Calculated properties

tetragonal Zr2VSi2 (P4/mbm, no. 127) | DFT (r2SCAN) | crystal density: 5.62 g/cm³ | energy above the convex hull of competing phases: 57 meV per atom | cohesive energy of the solid: 5.90 eV atom⁻¹ | Fermi-level density of states: 0.55 per eV per atom
rhombohedral AgTeO3 (R3, no. 146) | DFT (r2SCAN) | theoretical direct band gap: 1.96 eV
tetragonal TlBa4InTa2O12 (I4_1/a, no. 88), (101) facet | DFT (r2SCAN) (remark: may be polar) | surface energy γ: 1.24 J/m^2
trigonal CoVTe2 (P-3m1, no. 164) | DFT (r2SCAN) | shear modulus: 40 GPa | Young modulus: 102 GPa
orthorhombic Ru2SnTe (Pmn2_1, no. 31), (101) facet | DFT (r2SCAN) (remark: on the Te side of (101), next to Ru) | r²SCAN co-adsorption energy of adjacent H2 fragments: -0.73 eV
orthorhombic AgCO3 (Cmcm, no. 63) | DFT (r2SCAN) | theoretical band gap E_g: 0.19 eV
Ag3Zn2Al (P21/m) | DFT (r2SCAN) | theoretical band gap E_g: 0.00 eV
orthorhombic Ba3Sr6In2As6Te3 (Aem2, no. 39), neutral Te monovacancy (V_Te), Te-rich regime | r²SCAN+rVV10 | ΔE_f: 4.17 eV
Cr5Te6 (R-3) | DFT (r2SCAN) | maximum atomic magnetic moment μ_max: 3.70 μ_B | volume magnetization μ_0M: 0.77 T | spin polarization ratio at the Fermi energy (absolute value): 100 % | energy advantage of parallel spin alignment over the best alternative arrangement: 74 meV per magnetic atom; vs observed: Cr5Te6 (phase not stated): ordered moment 2.7 μB (for Cr, neutron diffraction)
monoclinic Cs2RuRh3Sb4 (Cm, no. 8) | r²SCAN+rVV10 | net spin moment: 0.00 μB per atom
tetragonal Sr2Al(PO4)(OH)4 (I-4, no. 82) | a search for surface states (r²SCAN) | theoretical combined extension of occupied and unoccupied surface states into the gap: 0.88 eV | theoretical extent of occupied surface states into the band gap: 0.59 eV | theoretical intrusion of empty surface bands into the bulk gap: 0.29 eV
triclinic Sc6Nb3C8 (P1, no. 1) | DFT (r2SCAN) | E_f: -0.69 eV atom⁻¹
orthorhombic Ru3Al2Si (Cmmm, no. 65), (100) facet | DFT (r2SCAN) | work function Φ: 4.76 eV
tetragonal ZnMnTeO6 (P4_2nm, no. 102) | r²SCAN+U | E_f: -1.52 eV atom⁻¹
tetragonal Mg5Pd2Pt4Hg (P4/mmm, no. 123), (001) facet | DFT (r2SCAN) (remark: on (001), S nearest to Hg, H to Pd) | activation barrier E_a for dissociative adsorption of H2S(g) calculated with the r2SCAN functional: 0.18 eV | energy barrier for H2S dissociation from the molecularly adsorbed state (r²SCAN): 0.47 eV | r2SCAN TS energy for H2S dissociation relative to the gas-phase molecule and clean surface: 0.18 eV
rhombohedral V3C2 (R-3c, no. 167) | DFT-PBEsol | average volume per atom: 10.0 A^3/atom
triclinic Ba23Sr6ZnO30 (P1, no. 1) | PBE0 | average volume per atom: 20.2 A^3/atom
indium beta-alumina (InAl11O17) | DFT (r2SCAN) | crystal density: 3.66 g/cm³ | energy above the convex hull of competing phases: 38 meV per atom | cohesive energy of the solid: 6.26 eV atom⁻¹
monoclinic SbAs3O9 (P2_1/c, no. 14) | HSEsol | net spin moment: 0.00 μB per atom
rhombohedral Cs8NaLi3Ge12As4 (R3, no. 146) | DFT (r2SCAN) | shear modulus: 10 GPa | Young modulus: 25 GPa
rock-salt strontium oxide (Fm-3m, no. 225) | hybrid DFT (HSE06) | theoretical direct band gap: 4.88 eV | theoretical E_g (with SOC): 4.77 eV | crystal density: 5.03 g/cm³ | energy above the convex hull of competing phases: -777 meV per atom; vs observed: smallest direct gap 5.79 eV (NaCl type, single crystal, 2 K, direct gap at X point), band gap 5.7 eV, density 4.99 g/cm³ (cubic, single crystal, 300 K)
cubic Ta2CoRu (Fm-3m, no. 225) | DFT (r2SCAN) | maximum atomic magnetic moment μ_max: 1.68 μ_B | volume magnetization μ_0M: 0.43 T | spin polarization ratio at the Fermi energy (absolute value): 51 % | energy advantage of parallel spin alignment over the best alternative arrangement: 28 meV per magnetic atom
Lu3Mg2GaGe2O12 (I41/acd) | DFT (r2SCAN) | crystal density: 7.17 g/cm³ | energy above the convex hull of competing phases: -11 meV per atom | cohesive energy of the solid: 5.98 eV atom⁻¹
triclinic Ga16Al15Si2As31 (P1, no. 1) | DFT (r2SCAN) | E_f: -0.50 eV atom⁻¹
TaIr2 (Pnma) | DFT (r2SCAN) | crystal density: 20.47 g/cm³ | cohesive energy of the solid: 8.08 eV atom⁻¹ | Fermi-level density of states: 0.476 per eV per atom
Ti2Os (I4/mmm) | DFT (r2SCAN) | crystal density: 10.33 g/cm³ | energy above the convex hull of competing phases: 44 meV per atom | cohesive energy of the solid: 6.36 eV atom⁻¹ | Fermi-level density of states: 1.04 per eV per atom
orthorhombic Ir3In6Te (Fmm2, no. 42), (110) facet | DFT (r2SCAN) | surface energy γ: 1.08 J/m^2
tetragonal Ti2MnRu3Si2 (P-4m2, no. 115) | DFT (r2SCAN) | crystal density: 8.18 g/cm³ | energy above the convex hull of competing phases: 60 meV per atom | cohesive energy of the solid: 5.89 eV atom⁻¹ | Fermi-level density of states: 0.40 per eV per atom
rhombohedral GeSi7 (R-3m, no. 166) | r²SCAN+rVV10 | average volume per atom: 20.3 A^3/atom
trigonal WMoO6 (P3m1, no. 156), (10-10) facet | DFT (r2SCAN) (remark: may be polar) | surface energy γ: 1.97 J/m^2
cubic Mg15BeO16 (F-43m, no. 216), (311) facet | DFT (LDA) (remark: perhaps lowered by a distortion) | surface energy γ: 1.02 J/m^2
orthorhombic AgTaMo2S6 (Cmc2_1, no. 36) | r²SCAN+rVV10 | E_f: -0.95 eV atom⁻¹